Calculated properties

elementary step CH2NCCH* + * → CHCNCH* + H* on Ru(10-11); RPBE//rev-vdW-DF2 (remark: not checked against measurements); reaction energy (each species adsorbed separately): 0.17 eV